compound; theory; remark; result
trigonal Mg₄Nb₂O₉(0001)/trigonal HfSe₂(0001) heterostructure; r2SCAN+rVV10 with HSE06 band edges; -; "valence band discontinuity ΔEv (positive if higher in Mg₄Nb₂O₉) -0.18 eV; conduction band discontinuity ΔEc (positive if higher in Mg₄Nb₂O₉) 4.07 eV"
tetragonal Cu₂HgSiTe₄(110)/orthorhombic BiInO₃(010) heterostructure; r2SCAN+rVV10 with HSE06 band edges; -; valence band discontinuity ΔEv (positive if higher in Cu₂HgSiTe₄) 1.41 eV
rhombohedral BiI₃(011̄2)/monoclinic Bi₂In₄S₉(100) heterostructure; r2SCAN+rVV10 with HSE06 band edges; -; valence band discontinuity ΔEv (positive if higher in BiI₃) 0.60 eV
cubic CaF₂(111)/hexagonal ZnO(0001)A heterostructure; r2SCAN+rVV10 with HSE06 band edges; -; "valence band discontinuity ΔEv (positive if higher in CaF₂) -1.58 eV; conduction band discontinuity ΔEc (positive if higher in CaF₂) 5.39 eV"
rhombohedral RbErO₂(101̄1)/tetragonal CdGeAs₂(110) heterostructure; r2SCAN+rVV10 with HSE06 band edges; 4f levels left out; "valence band discontinuity ΔEv (positive if higher in RbErO₂) -3.01 eV; conduction band discontinuity ΔEc (positive if higher in RbErO₂) 1.63 eV"
cubic InAs(110)/tetragonal CuGaTe₂(110) heterostructure; HSE06 hybrid DFT; -; valence band discontinuity ΔEv (positive if higher in InAs) -0.27 eV
F-43m TiNiSn(110) on Fd-3m Ca2Ta2O7(110); r2SCAN+rVV10 with HSE06 band edges; -; "valence band discontinuity ΔEv (positive if higher in TiNiSn) 2.26 eV; conduction band discontinuity ΔEc (positive if higher in TiNiSn) -0.86 eV"
tetragonal CuGaS₂(110)/cubic AlP(110) heterostructure; r2SCAN+rVV10 with HSE06 band edges; -; valence band discontinuity ΔEv (positive if higher in CuGaS₂) 0.28 eV
Fm-3m LiF(100) on Pnma Sb2Se3(100); r2SCAN+rVV10 with HSE06 band edges; -; "valence band discontinuity ΔEv (positive if higher in LiF) -3.92 eV; conduction band discontinuity ΔEc (positive if higher in LiF) 6.59 eV"
P-3m1 Ge2Sb2Te5(0001) on I41/amd GdVO4(100); r2SCAN+rVV10 with HSE06 band edges; 4f levels left out; "valence band discontinuity ΔEv (positive if higher in Ge₂Sb₂Te₅) 3.82 eV; conduction band discontinuity ΔEc (positive if higher in Ge₂Sb₂Te₅) -0.31 eV"
cubic RuSe₂(100)/orthorhombic BiInO₃(110) heterostructure; r2SCAN+rVV10 with HSE06 band edges; -; valence band discontinuity ΔEv (positive if higher in RuSe₂) 0.88 eV
cubic MgAl₂O₄(111)/orthorhombic AlGaN₂(100) [wurtzite (11-20)] heterostructure; r2SCAN+rVV10 with HSE06 band edges; -; "valence band discontinuity ΔEv (positive if higher in MgAl₂O₄) -0.98 eV; conduction band discontinuity ΔEc (positive if higher in MgAl₂O₄) 1.90 eV"
cubic PbTiO₃(100)/orthorhombic SrZrO₃(010) heterostructure; r2SCAN+rVV10 with HSE06 band edges; -; "valence band discontinuity ΔEv (positive if higher in PbTiO₃) 1.11 eV; conduction band discontinuity ΔEc (positive if higher in PbTiO₃) -1.49 eV"
tetragonal Ba₂ZnN₂(001)/tetragonal Ca₄P₂O(001) heterostructure; r2SCAN+rVV10 with HSE06 band edges; -; "valence band discontinuity ΔEv (positive if higher in Ba₂ZnN₂) -0.21 eV; conduction band discontinuity ΔEc (positive if higher in Ba₂ZnN₂) -1.06 eV"
cubic LaAlO₃(110)/cubic RbHgF₃(110) heterostructure; r2SCAN+rVV10 with HSE06 band edges; -; "valence band discontinuity ΔEv (positive if higher in LaAlO₃) 0.94 eV; conduction band discontinuity ΔEc (positive if higher in LaAlO₃) 3.58 eV"
P-4m2 HgCdTe2(001) [zincblende (100)] on P42/mnm MgTa2O6(100); r2SCAN+rVV10 with HSE06 band edges; -; "valence band discontinuity ΔEv (positive if higher in HgCdTe₂) 3.39 eV; conduction band discontinuity ΔEc (positive if higher in HgCdTe₂) -0.62 eV"
Fm-3m SrSe(100) on Imma Zn2SnO4(001) [spinel (100)]; r2SCAN+rVV10 with HSE06 band edges; -; "valence band discontinuity ΔEv (positive if higher in SrSe) 1.66 eV; conduction band discontinuity ΔEc (positive if higher in SrSe) 1.78 eV"
P63mc CdS(11-20) on R-3m MgCN2(01-12); r2SCAN+rVV10 with HSE06 band edges; -; "valence band discontinuity ΔEv (positive if higher in CdS) 0.18 eV; conduction band discontinuity ΔEc (positive if higher in CdS) -2.65 eV"
P-4m2 AlInAs2(100) [zincblende (110)] on P42/mnm TiO2(110); r2SCAN+rVV10 with HSE06 band edges; -; "valence band discontinuity ΔEv (positive if higher in AlInAs₂) 2.20 eV; conduction band discontinuity ΔEc (positive if higher in AlInAs₂) 0.23 eV"
cubic InSb(100)/tetragonal ZnSnSb₂(100) heterostructure, fit 3; r2SCAN+rVV10 with HSE06 band edges; not checked against measurements; "valence band discontinuity ΔEv (positive if higher in InSb) -0.14 eV; conduction band discontinuity ΔEc (positive if higher in InSb) -0.42 eV"
cubic BN(110)/orthorhombic CaB₂O₄(101) heterostructure; r2SCAN+rVV10 with HSE06 band edges; -; "valence band discontinuity ΔEv (positive if higher in BN) 1.01 eV; conduction band discontinuity ΔEc (positive if higher in BN) -0.42 eV"
cubic CuBr(100)/cubic AlP(100) heterostructure, fit 2; r2SCAN+rVV10 with dielectric-dependent hybrid r2SCAN band edges; this method missed its lab check; "valence band discontinuity ΔEv (positive if higher in CuBr) 0.38 eV; conduction band discontinuity ΔEc (positive if higher in CuBr) 0.51 eV"
cubic BaS(100)/cubic LiCl(100) heterostructure; r2SCAN+rVV10 with HSE06 band edges; -; "valence band discontinuity ΔEv (positive if higher in BaS) 2.11 eV; conduction band discontinuity ΔEc (positive if higher in BaS) -2.71 eV"
orthorhombic CaBr₂(100)/monoclinic Ba₃As₁₄(011) heterostructure; r2SCAN+rVV10 with HSE06 band edges; -; "valence band discontinuity ΔEv (positive if higher in CaBr₂) -2.58 eV; conduction band discontinuity ΔEc (positive if higher in CaBr₂) 1.55 eV"
tetragonal PrOBr(001)/cubic BaSe(100) heterostructure; r2SCAN+rVV10 with HSE06 band edges; 4f levels left out; "valence band discontinuity ΔEv (positive if higher in PrOBr) -3.10 eV; conduction band discontinuity ΔEc (positive if higher in PrOBr) -0.39 eV"
tetragonal AgGaS₂(101)/tetragonal AuBr(001) heterostructure; r2SCAN+rVV10 with HSE06 band edges; -; "valence band discontinuity ΔEv (positive if higher in AgGaS₂) -0.15 eV; conduction band discontinuity ΔEc (positive if higher in AgGaS₂) -0.38 eV"
Imm2 SrSi6N8(010) on P21 HfZrO4(001) [ferroelectric hafnia (100)]; r2SCAN+rVV10 with HSE06 band edges; -; "valence band discontinuity ΔEv (positive if higher in SrSi₆N₈) 2.52 eV; conduction band discontinuity ΔEc (positive if higher in SrSi₆N₈) 1.25 eV"
Pnma LaScO3(001) on Pm-3m BaSnO3(110); r2SCAN+rVV10 with dielectric-dependent hybrid r2SCAN band edges; this method missed its lab check; valence band discontinuity ΔEv (positive if higher in LaScO₃) 0.57 eV
tetragonal AlInP₂(112) [zincblende (110)]/tetragonal CuAlSe₂(110) heterostructure, fit 2; r2SCAN+rVV10; not checked against measurements; "valence band discontinuity ΔEv (positive if higher in AlInP₂) -0.34 eV; conduction band discontinuity ΔEc (positive if higher in AlInP₂) -0.05 eV"
tetragonal CuGaS₂(101)/tetragonal CuAlS₂(101) heterostructure, fit 2; HSE06 hybrid DFT; not checked against measurements; "valence band discontinuity ΔEv (positive if higher in CuGaS₂) 0.24 eV; conduction band discontinuity ΔEc (positive if higher in CuGaS₂) -0.70 eV"
trigonal BaZnO₂(011̄2)/orthorhombic BaMgF₄(010) heterostructure; r2SCAN+rVV10 with HSE06 band edges; -; "valence band discontinuity ΔEv (positive if higher in BaZnO₂) 3.88 eV; conduction band discontinuity ΔEc (positive if higher in BaZnO₂) -1.60 eV"
cubic Bi₄Ge₃O₁₂(100)/cubic BP(100) heterostructure; r2SCAN+rVV10 with HSE06 band edges; -; valence band discontinuity ΔEv (positive if higher in Bi₄Ge₃O₁₂) -2.66 eV